| Compound | Case | Theory | Remark | Result |
|---|---|---|---|---|
| methylated amorphous SiO2 with 2.8 Si-CH3/nm² and 1.4 OH/nm² (model of SiOCH) | reaction O-H* + AlH3(NMe3) → O-AlH2(NMe3)* + H2 (AlH3(NMe3) = trihydrido(trimethylamine)aluminium) at a full inhibitor layer of (dimethylamino)trimethylsilane (bound by SiMe3(NMe2) + H* → SiC3H9* + C2H7N; 0.7 per nm²), lateral cell area: 1.45 nm² | r²SCAN+rVV10 | one patch of a glass that a learned potential made; the slab may have a lower form | transition-state Bader charge of the reacting O atom -1.56 e; transition-state Bader charge of the reacting Al atom 2.39 e |
| clean amorphous HfO2 | reaction Ru(tmm)(CO)3 → Ru(tmm)(CO)2* + CO (Ru(tmm)(CO)3 = tricarbonyl(trimethylenemethane)ruthenium) at a full inhibitor layer of (dimethylamino)trimethylsilane (bound by SiMe3(NMe2) → SiC3H9* + C2H6N*; 0.8 per nm²), lateral cell area: 1.19 nm² | r²SCAN+rVV10 | one patch of a glass that a learned potential made | transition-state Bader charge of the reacting O atom -1.29 e; transition-state Bader charge of the reacting Ru atom 0.86 e; transition-state Bader charge of the reacting C atom 1.05 e |